DFT results

tetragonal SrCu2Ge2 [I4/mmm, #139], (103) facet; DFT (r2SCAN); adsorption energy of H2O by r2SCAN: -0.63 eV; adsorption energy of NH3 by r2SCAN: -0.69 eV; adsorption energy of H2O less that of NH3 by r2SCAN: 0.058 eV
trigonal MgGeTeO6 [P-31c, #163], V_O^0 center, O-rich growth conditions; hybrid DFT (HSE06); formation energy: 2.99 eV
tetragonal TaNbAl6 [P4/mmm, #123], (113) facet; DFT (r2SCAN); surface energy: 2.03 J/m²
tetragonal YFe2Si2 [I4/mmm, #139], (103) facet; DFT (r2SCAN); work function: 3.90 eV
cubic ThCu4Au [F-43m, #216]; DFT (PBEsol); volume: 15.2 Å³ per atom
monoclinic Ta3Nb2Ru [C2/m, #12], (20-1) facet; DFT (r2SCAN); surface energy: 2.60 J/m²
triclinic Ba18Sr35HgO54 [P1, #1]; DFT (r2SCAN); volume: 18.4 Å³ per atom
tetragonal HfNb4C4 [I4/m, #87], (310) facet; DFT (r2SCAN); work function: 3.70 eV
cubic VCo4Be3 [Im-3m, #229]; DFT (r2SCAN); formation energy: -0.19 eV per atom
orthorhombic PrNiGe [Pnma, #62]; DFT (r2SCAN); spin polarisation of the current, negative for the minority spin: 0.00 %; lowest plasma frequency of any direction: 2.50 eV; highest plasma frequency of any direction: 3.21 eV; resistivity times mean free path: 17.3 10⁻¹⁶ Ω m²; resistivity times mean free path, along the best axis: 12.4 10⁻¹⁶ Ω m²; resistivity times mean free path, along the worst axis: 22.3 10⁻¹⁶ Ω m²
tetragonal MnCu8 [I4/mmm, #139]; r2SCAN+rVV10; formation energy: 0.00 eV per atom
monoclinic CdGa6Te10 [C2, #5]; r2SCAN+rVV10; bulk modulus: 32 GPa
trigonal sodium hexachloromolybdate(III) [P-31c, #163], (10-10) facet; r2SCAN+rVV10; surface energy: 0.26 J/m²
hexagonal Pr7Ni3 [P6_3mc, #186], H_i center; DFT (r2SCAN) (remark: 4f moments left out); binding energy of one added H atom: 0.77 eV; volume that one added H atom takes up: 6.5 Å³; change of the cell's net moment with one H atom added: 0.00 μB
orthorhombic CaTi3O [Cmcm, #63]; DFT (r2SCAN); bulk modulus: 70 GPa
rhombohedral CuNi7S16 [R-3, #148]; DFT (r2SCAN); magnetic moment: 0.09 μB per atom
monoclinic K3Ho(PO4)2 [P2_1/m, #11]; hybrid DFT (HSE06) (remark: 4f levels left out); calculated band gap: 7.04 eV
tetragonal NpAl2Ge [P4/mmm, #123]; DFT (r2SCAN); formation energy: -0.37 eV per atom
orthorhombic CaMgAl [Imma, #74], (101) facet; DFT (r2SCAN); work function: 3.04 eV
tetragonal ReCd7In16Ge8As32 [I-42m, #121]; r2SCAN+rVV10; shear modulus: 28 GPa; Young's modulus: 72 GPa
tetragonal GaIr2O6 [P-42_1m, #113], V_O^0 center; DFT (r2SCAN); change of the net moment by a vacancy: 0.08 μB
monoclinic sodium ditellurite [C2/c, #15]; hybrid DFT (HSE06); calculated band gap: 4.09 eV
orthorhombic Co5Ni7 [Cmmm, #65], (010) facet; DFT (r2SCAN); work function: 4.56 eV
orthorhombic Ga2V3O8 [Cmce, #64], (010) facet; DFT (r2SCAN); surface energy: 1.25 J/m²
monoclinic Pb2CdTeO6 [P2_1/c, #14]; DFT (r2SCAN); magnetic moment: 0.00 μB per atom
orthorhombic Hf3ZnO [Cmcm, #63], (130) facet; DFT (r2SCAN); surface energy: 1.74 J/m²
CaYPd6 [P4/mmm]; DFT (r2SCAN); shear modulus: 39 GPa; Young's modulus: 106 GPa
orthorhombic NbCo2B4 [Immm, #71]; DFT (r2SCAN); density: 7.19 g/cm³; energy above competing phases: 10 meV/atom; cohesive energy: 6.26 eV/atom; states at Fermi level: 0.24 per eV per atom
Cu8Hg4TcSi3Te8Se8 [C2]; r2SCAN+rVV10; shear modulus: 23 GPa; Young's modulus: 61 GPa
Ag3AsSe4 [Pmn21]; hybrid DFT (HSE06); calculated least direct gap: 0.77 eV; calculated band gap with spin-orbit coupling: 0.72 eV; density: 5.63 g/cm³; energy above competing phases: 6 meV/atom
NaScTe2 [R-3m]; r2SCAN+rVV10; calculated least direct gap: 1.52 eV
trigonal Ba5V5O14 [P-3m1, #164], (11-20) facet; DFT (r2SCAN); surface energy: 0.92 J/m²